Task: estimate the r2SCAN meta-GGA result for the (101) surface of Mn3Sn2 (space group Pnma) (ending in Sn over 2 Mn).
Answer: work function 4.40 eV

Task: estimate the r2SCAN with HSE06 band edges result for interstitial Cu in Zn3O(SO4)2 (space group P21/m) (in the growth that favours it most).
Answer: formation energy with Fermi level in mid gap 1.44 eV

Task: estimate the r2SCAN meta-GGA result for a neutral Se vacancy in Na2ZrSe3 (space group C2/m) (site 8j at 0.24 0.18 0.27, Se-rich) (remark: may be in an excited spin state).
Answer: unrelaxed formation energy 4.23 eV

Task: estimate the r2SCAN+U result for the (0 1 0) surface of AlWO4 (space group Cmmm) (top layer O, then AlWO2).
Answer: filled surface states above valence top 0.99 eV and tensile surface stress averaged over directions 0.4 N/m